DFT results

With PET-OMat-S (machine-learned potential), we obtain for MnCo$_{2}$ [Fd$\bar{3}$m] a lowest optical phonon at the zone centre (negative if imaginary) of 143.6 cm⁻¹.
Calculations on Be4Mg2SeTe5 [Cm] with PET-OMAD-S (machine-learned potential) yield a lowest optical phonon at the zone centre (negative if imaginary) of 39.60 cm⁻¹.
With PET-OMat-S (machine-learned potential), we obtain for Ag$_{2}$BiGaSe$_{4}$ [C2/m] a lowest optical phonon at the zone centre (negative if imaginary) of 48.95 cm⁻¹.
Calculations on Ta4Pd [I4/m] with EAM (force field) yield a lowest optical phonon at the zone centre (negative if imaginary) of 96.82 cm⁻¹.